Computed values

Formula  Space group  System  Functional  Result
LiSb3O4Cl2  Amm2  (110) surface, 7.5 Å film  HSE06 hybrid DFT  avg. NN distance rNN 2.061 Å; extent of the slab's atomic coordinates along the surface normal 8.570 Å; shortest nearest-neighbor distance 1.867 Å
Cu4ScP2  -  (11-20) thin film, slab thickness of about 8 Å, indexed in the ordered cell, Cu atoms nearest the surface replaced with Ag  GGA-PBEsol  avg. NN distance rNN 2.374 Å; geometric thickness (center to center of the outermost atoms) 7.096 Å; separation between a replacement atom and the closest atom in the rest of the thin film 2.375 Å
Rh2CaB2  #70  (010) surface plane, 4.6 Å thick film  r2SCAN meta-GGA  avg. NN distance rNN 2.119 Å; extent of the slab's atomic coordinates along the surface normal 3.096 Å; shortest nearest-neighbor distance 1.922 Å
SrO2  #63  (100) surface plane, 10.3 Å thick film  HSE06 hybrid DFT  avg. NN distance rNN 1.803 Å; extent of the slab's atomic coordinates along the surface normal 8.966 Å; shortest nearest-neighbor distance 1.473 Å
Sc2SbSe  Pmmn  (001) surface, 20.7 Å film  r2SCAN meta-GGA  avg. NN distance rNN 2.805 Å; extent of the slab's atomic coordinates along the surface normal 19.91 Å; shortest nearest-neighbor distance 2.709 Å
IrNi3  P4/mmm  (110) surface, 9.2 Å film  r2SCAN meta-GGA  avg. NN distance rNN 2.434 Å; extent of the slab's atomic coordinates along the surface normal 7.431 Å; shortest nearest-neighbor distance 2.381 Å
AlZn2Pt5  #55  (100) surface plane, 8.1 Å thick film  r2SCAN meta-GGA  avg. NN distance rNN 2.552 Å; extent of the slab's atomic coordinates along the surface normal 7.037 Å; shortest nearest-neighbor distance 2.456 Å
Al3Ni3Co  #44  (010) surface plane, 8.8 Å thick film  r2SCAN meta-GGA  avg. NN distance rNN 2.414 Å; extent of the slab's atomic coordinates along the surface normal 7.207 Å; shortest nearest-neighbor distance 2.349 Å
PdCo4  #166  (11-20) surface plane, 5.1 Å thick film  r2SCAN meta-GGA  avg. NN distance rNN 2.369 Å; extent of the slab's atomic coordinates along the surface normal 4.292 Å; shortest nearest-neighbor distance 2.312 Å
CsRbPdSe2  Imm2  (100) surface, 3.8 Å film  r2SCAN meta-GGA  avg. NN distance rNN 2.787 Å; extent of the slab's atomic coordinates along the surface normal 3.112 Å; shortest nearest-neighbor distance 2.300 Å
ScYSb2  -  (001) thin film, thickness ≈ 8 Å, indexed as {110} in the underlying cubic cell, As substituted for the outermost Sb  GGA-PBEsol  avg. NN distance rNN 2.786 Å; geometric thickness (center to center of the outermost atoms) 5.993 Å; separation between a replacement atom and the closest atom in the rest of the thin film 2.679 Å
NaAlSe2  I4/mcm  (100) surface, 15.1 Å film  HSE06 hybrid DFT  avg. NN distance rNN 2.590 Å; extent of the slab's atomic coordinates along the surface normal 14.24 Å; shortest nearest-neighbor distance 2.403 Å
LaAcS4  #8  (010) surface plane, 7.7 Å thick film  HSE06 hybrid DFT  avg. NN distance rNN 2.589 Å; extent of the slab's atomic coordinates along the surface normal 5.265 Å; shortest nearest-neighbor distance 2.104 Å
PdMnS2  #166  (10-10) surface plane, 4.5 Å thick film  GGA-PBEsol  avg. NN distance rNN 2.212 Å; extent of the slab's atomic coordinates along the surface normal 3.458 Å; shortest nearest-neighbor distance 2.166 Å
Mo3Ta5  #123  (110) surface plane, 11.4 Å thick film  r2SCAN meta-GGA  avg. NN distance rNN 2.716 Å; extent of the slab's atomic coordinates along the surface normal 9.071 Å; shortest nearest-neighbor distance 2.658 Å
AgPt2Mg4  #166  (10-11) surface plane, 11.5 Å thick film  r2SCAN meta-GGA  avg. NN distance rNN 2.635 Å; extent of the slab's atomic coordinates along the surface normal 10.59 Å; shortest nearest-neighbor distance 2.520 Å